[DD-r²SCAN] sapphire (Al₂O₃), Ni(Al) center, total spin moment of 1 μB in the 0 charge state and 2 μB in the -1 charge state (remark: a lower electronic state was found; such values missed their lab check): vertical emission energy if radiative (electron capture at charge 0) = 6.08 eV, vertical photoionization energy (electron release from charge -1) = 8.85 eV, vertical emission energy if radiative (hole capture at charge -1) = 1.30 eV, vertical photoionization energy (hole release from charge 0) = 4.07 eV